With DFT-r2SCAN, we obtain for a S_Ru substitutional defect at the Σ7 (321)[-111] symmetric tilt GB in RuAl (CsCl type) (one solute per 1.00 nm² of boundary area) (remark: not checked against measurements) a minimum segregation energy over all sites, relative to a substitutional site in bulk RuAl (negative if bound) of -1.43 eV.

With DFT-PBEsol, we obtain for Mn-for-Ru substitution at the CSL interface of RuAl(110) and TiN(111) (Ti-terminated) (area per solute 1.64 nm², supercell with 13:21 surface cells, rotation angle 11.3°, in-plane strains in TiN of 1.7% and -1.2%) (remark: not checked against measurements; an idealized interface, with no sites tried inside the TiN) a minimum segregation energy over all sites, relative to a substitutional site in bulk RuAl (negative if bound) of 0.04 eV.